Simulation summary

Ru15IrSi16 (Fm-3m) by a learned potential, at 300 K with vibrations, on a structure that the potential relaxed and DFT didn't -> finite-temperature volume V at room temperature (MLIP, vibrations included) 12.44 Å³ per atom